{"compound": "(101) Rh₂PdZn₃ surface", "space_group": "P4/mmm, #123", "system": "11.3 Å slab", "method": "DFT-r2SCAN", "surface energy [J/m2]": 2.00}
{"compound": "FeCo3Pt", "space_group": "P21/m", "system": "(010) surface, 3.6 Å film", "method": "PBEsol+SOC", "remark": "doubtful: it includes the strain energy of another functional's geometry", "surface energy [J/m2]": 2.62}